When the $\mathrm{Ir_{Ru}}$ defect in Na$_4$RuH$_6$ (sodium ruthenium hydride) in R-3c (1 in every 4 substituted) is calculated with OFR2 (remark: doubtful: it includes the strain energy of another functional's geometry), the substitution energy is 0.1 eV.
When the $\mathrm{P_{N}}$ defect in FeRhCo$_2$N (iron rhodium cobalt nitride) in P2/m (1 in every 6 substituted) is calculated with r²SCAN, the substitution energy is 1.3 eV.
When the $\mathrm{Sb_{Sn}}$ defect in PbSnS$_2$ (lead tin sulfide) in R-3m (1 in every 7 substituted) is calculated with r²SCAN (remark: doubtful), the substitution energy is 1.3 eV.
When the $\mathrm{Cd_{Ga}}$ defect (site 1 of 4) in AlGa$_4$P$_3$As$_2$ in R3m (1 in every 16 substituted) is calculated with GGA-PBEsol, the substitution energy is 1.3 eV.
When Ge substituting for Al in LiAlSi2O6 in C222 (1 in 4) is calculated with r²SCAN, the substitution energy is 6.6 eV.
We ran BEEF-vdW on Sn substituting for Ge in BaAg2GeSe4 in I222 (1 in 4) (remark: doubtful: it includes the strain energy of another functional's geometry) and found that its substitution energy is -0.1 eV.
We ran r²SCAN+rVV10 on the $\mathrm{Ga_{Sn}}$ defect (next to 5 S and 1 Te) in Sn$_4$S$_6$SeTe in Cm (1 in every 8 substituted) (remark: doubtful: it includes the strain energy of another functional's geometry) and found that its substitution energy is 0.5 eV.
We ran r²SCAN+D3(BJ) on the $\mathrm{In_{Ga}}$ defect in Ba-Mg-Ag-Ga compound BaMg$_2$Ag$_2$Ga$_2$ in R-3m (1 in every 8 substituted) and found that its substitution energy is 0.0 eV.
When the $\mathrm{Ta_{Ti}}$ defect (site 1 of 3) in Ti$_5$Ge (titanium germanide) in C2/m (1 in every 30 substituted) is calculated with optB88-vdW (remark: doubtful: it includes the strain energy of another functional's geometry), the substitution energy is 0.6 eV.
We ran r²SCAN+SOC on Al substituting for In in ZrIr2In in I4/mmm (1 in 8) (remark: doubtful: it includes the strain energy of another functional's geometry) and found that its substitution energy is -1.1 eV.
When the $\mathrm{Nb_{W}}$ defect in Co$_2$WSi$_3$ (cobalt tungsten silicide) in P-4m2 (1 in every 4 substituted) is calculated with r²SCAN, the substitution energy is -0.7 eV.
When the $\mathrm{Sb_{Ge}}$ defect (14-fold site) in MnRu$_4$Ge$_3$ (manganese ruthenium germanide) in I4/mmm (1 in every 12 substituted) is calculated with PET-OMat-S (machine-learned potential), the substitution energy is 1.0 eV.
We ran PET-OMat-S+D3(BJ) (machine-learned potential) on the $\mathrm{Se_{S}}$ defect (site 3 of 3) in Zr$_2$SnS$_6$ (zirconium tin sulfide) in P-3m1 (1 in every 24 substituted) and found that its substitution energy is 0.5 eV.
When a vanadium-on-Cr substitution in ordered Hf$_{0.5}$Zr$_{0.5}$Cr$_2$ in F-43m (1 in every 16 substituted) is calculated with r²SCAN, the substitution energy is -0.2 eV.
We ran HSE on the $\mathrm{Cd_{Cu}}$ defect in eta-carbide-type Cu$_2$Ti$_4$O (1 in every 8 substituted) and found that its substitution energy is 1.2 eV.
We ran GGA-PBEsol on the $\mathrm{Au_{S}}$ defect (site 1 of 3) in hafnium trisulfide in P2$_1$/m (1 in every 24 substituted) (remark: doubtful: it includes the strain energy of another functional's geometry) and found that its substitution energy is 1.3 eV.
We ran LDA on the $\mathrm{Ti_{Sb}}$ defect in a sheet of Cu$_2$Sb$_2$S$_5$ (1 in every 8 substituted) (remark: doubtful: it includes the strain energy of another functional's geometry) and found that its substitution energy is -3.2 eV.
We ran GGA-PBEsol on the $\mathrm{Zn_{Al}}$ defect (5-fold site) in La-Pd-In-Al compound La$_2$Pd$_4$InAl$_3$ in C222 (1 in every 9 substituted) and found that its substitution energy is 0.7 eV.
We ran HSE on the $\mathrm{Sb_{Ti}}$ defect in Ti-Al compound TiAl$_2$ in I4$_1$/amd (1 in every 8 substituted) and found that its substitution energy is 2.8 eV.
We ran HSE on the $\mathrm{W_{Ag}}$ defect in delafossite silver indium oxide (1 in every 7 substituted) (remark: doubtful: it includes the strain energy of another functional's geometry) and found that its substitution energy is 2.5 eV.
We ran r²SCAN+SOC on the $\mathrm{Se_{Te}}$ defect in Pb$_7$S$_6$Te in R-3m (1 in every 4 substituted) and found that its substitution energy is -0.4 eV.
When the $\mathrm{C_{N}}$ defect in Al$_2$Ga$_4$N$_3$P$_3$ in R3 (1 in every 6 substituted) is calculated with PET-OMat-S+D3(BJ) (machine-learned potential), the substitution energy is 2.1 eV.
When the $\mathrm{Cu_{Nb}}$ defect in rock-salt niobium carbide in Fm-3m (1 in every 16 substituted) is calculated with r²SCAN, the substitution energy is 4.8 eV.
We ran optB88-vdW on the $\mathrm{Au_{Rh}}$ defect in Rh-Co-Cu-Al compound RhCoCuAl$_3$ in C2 (1 in every 4 substituted) (remark: doubtful: it includes the strain energy of another functional's geometry) and found that its substitution energy is 1.7 eV.
When the $\mathrm{As_{N}}$ defect (site 3 of 3) in Ga$_4$N$_3$P in Pm (1 in every 12 substituted) is calculated with HSE (remark: doubtful: it includes the strain energy of another functional's geometry), the substitution energy is 1.0 eV.
We ran r²SCAN+rVV10 on the $\mathrm{Li_{In}}$ defect in chalcopyrite copper indium diselenide in I-42d (1 in every 10 substituted) and found that its substitution energy is -0.2 eV.
When the $\mathrm{Ni_{Ga}}$ defect in Ga$_2$In$_3$P$_2$Sb$_3$ in C2 (1 in every 6 substituted) is calculated with r²SCAN, the substitution energy is 1.6 eV.
We ran LDA on the $\mathrm{Ca_{Ga}}$ defect (site 2 of 2) in SrGa$_4$O$_7$ (strontium gallium oxide) in C2/c (1 in every 8 substituted) (remark: doubtful: it includes the strain energy of another functional's geometry) and found that its substitution energy is 1.2 eV.
When the $\mathrm{Se_{C}}$ defect in cubic diamond (carbon) (1 in every 54 substituted) is calculated with r²SCAN, the substitution energy is 14.7 eV.
When the $\mathrm{Y_{In}}$ defect (site 1 of 2) in indium antimonide-IV in Cmcm (1 in every 12 substituted) is calculated with MACE-MPA-0 (machine-learned potential), the substitution energy is -1.7 eV.
When the $\mathrm{Pt_{Ni}}$ defect in VNi$_3$Se$_4$ (vanadium nickel selenide) in P-43m (1 in every 12 substituted) is calculated with optB88-vdW (remark: doubtful: it includes the strain energy of another functional's geometry), the substitution energy is 0.5 eV.
When the $\mathrm{P_{Te}}$ defect (next to 2 Cd and 2 Zn) in Zn$_2$Cd$_3$SeTe$_4$ in F222 (1 in every 12 substituted) is calculated with r²SCAN+SOC (remark: doubtful: it includes the strain energy of another functional's geometry), the substitution energy is 1.4 eV.